First-principles data

Crystal	Space group	System	Theory	Remark	γ_surf [J/m²]
tetragonal As2CuYb(100)	P4/nmm	film 3.9 angstroms in thickness	DFT-PBEsol	-	0.99
GdZnAsO	P4/nmm	(100) surface, 3.9 Å film	PET-OMat-S (machine-learned potential)	-	0.62
cubic IrLa2Pd(110)	Fm-3m	film 7.6 angstroms in thickness	SOGGA	doubtful: it includes the strain energy of another functional's geometry	1.04
orthorhombic S3SnZr(010)	Pnma	film 3.7 angstroms in thickness	DFT-PBEsol	-	0.40
Mg2Cd3S4Te	R3m	(11-20) surface, 4.2 Å film	HISS	doubtful: it includes the strain energy of another functional's geometry	0.34
hexagonal CuKTe(11-20)	P63/mmc	film 6.6 angstroms in thickness	hybrid DFT (HSE06)	-	0.32
tetragonal Au2GaY3(110)	P4/mmm	film 5.0 angstroms in thickness	DFT-PBEsol	-	1.16
orthorhombic MgPd2(100)	Pnma	film 10.9 angstroms in thickness	r2SCAN+SOC	doubtful: it includes the strain energy of another functional's geometry	1.52
monoclinic S2Zr(100)	P21/m	film 14.4 angstroms in thickness	MACE-MPA-0 (machine-learned potential)	-	0.09
2H delafossite CuO2Y(11-20)	-	film 7.0 angstroms in thickness	SevenNet-0 (machine-learned potential)	-	0.87
rock-salt ScSe(110)	Fm-3m	film 9.5 angstroms in thickness	BEEF-vdW	doubtful: it includes the strain energy of another functional's geometry	0.81
hexagonal Al3Cu3Ni2(10-10)	P-62m	film 11.2 angstroms in thickness	HSEsol	doubtful: it includes the strain energy of another functional's geometry	2.23
tetragonal IrMgZn(110)	I4mm	film 4.4 angstroms in thickness	r2SCAN+SOC	doubtful: it includes the strain energy of another functional's geometry	1.42
hexagonal NiPRh(10-10)	P-62m	film 10.2 angstroms in thickness	hybrid DFT (HSE06)	doubtful: it includes the strain energy of another functional's geometry	1.76
rhombohedral Fe2NiPt(11-20)	R-3m	film 3.9 angstroms in thickness	DFT (r2SCAN)	-	2.05
cubic NiRuScZn(110)	F-43m	film 4.3 angstroms in thickness	HISS	doubtful: it includes the strain energy of another functional's geometry	1.72